DFT results

| formula | space group | case | method | result |
|---|---|---|---|---|
| CoAsO₄ | Pnc2, no. 30 | substitutional Ni impurity at the Co site, sublattice concentration 1/4 | r²SCAN | lattice parameter along the a axis 4.724 Å; unit cell dimension b 4.262 Å; lattice constant c 5.293 Å; average distance from the dopant site to its 6 nearest neighbors 1.936 Å; lattice volume change on a per-atom basis 1.121 % |
| SnGa₃Co₄ | R3̄m, no. 166 | - | r²SCAN | lattice parameter along the a axis 4.119 Å; lattice constant c 20.46 Å |
| NbMnPt14 | P4/mmm | - | r²SCAN | lattice parameter along the a axis 5.573 Å; lattice constant c 7.886 Å |
| Hf3Ti2Sb3 | P63/mcm | Nb substituting for Ti, 12.5% Nb | r²SCAN | lattice parameter along the a axis 8.228 Å; lattice constant c 5.522 Å; average distance from the dopant site to its 8 nearest neighbors 2.866 Å; lattice volume change on a per-atom basis 0.343 % |
| Ti2WNb2C5 | R3m | - | r²SCAN | lattice parameter along the a axis 3.109 Å; lattice constant c 38.09 Å |
| ZnCd₃S₃Te | P3m1, no. 156 | - | HSE | lattice parameter along the a axis 4.190 Å; lattice constant c 13.83 Å |
| Co₃RhIr₂ | P3m1, no. 156 | - | GGA-PBEsol | lattice parameter along the a axis 2.631 Å; lattice constant c 12.45 Å; mass density 14.78 g/cc; mean distance to the closest neighbouring atom 2.515 Å; minimum atomic pair distance r_min 2.437 Å |
| AlCuCaBa | R3m, no. 160 | substitutional In impurity at the Al site, sublattice concentration 1/7 | r²SCAN | lattice parameter along the a axis 4.363 Å; lattice constant c 24.71 Å; average distance from the dopant site to its 3 nearest neighbors 2.637 Å; lattice volume change on a per-atom basis 1.178 % |